DFT results

| crystal | symmetry | system | method | remark | result |
|---|---|---|---|---|---|
| Ge3SiO8 | P2/m, No. 10 | +1.6% uniaxial strain along [001], other dimensions held | DFT-PBE | - | calculated smallest direct gap 1.714 eV |
| Pd2GeSi | P21/m, No. 11 | - | PET-OMat-S (machine-learned potential) | - | bulk modulus 133 GPa |
| WMo3S8 | Pmm2, No. 25 | - | rev-vdW-DF2 | - | hole mass (harmonic mean over directions) 0.745 m_e |
| YGa3N4 | Cmmm | on the lattice of YSc3N4 | DFT-PBE | - | mean distance to the nearest neighbour 2.253 Å; mean distance from the Ga site to its 6 nearest neighbours 2.281 Å |
| MoGeO4 | Cmmm, No. 65 | - | SevenNet-0 (machine-learned potential) | doubtful: it relaxed to a cell whose proportions differ from the given one's by over 8% | volume 10.9 Å³ per atom |
| Na3H6PO7 | R3, No. 146 | - | DFT-PBE | - | calculated band gap 4.58 eV |
| NaHgP | P63mc, No. 186 | - | DFT (r2SCAN) | - | lowest optical phonon at the zone centre (negative if imaginary) 21.01 cm⁻¹ |
| AlBAs2 | R3m, No. 160 | - | DFT-PBE | - | calculated smallest direct gap 0.641 eV |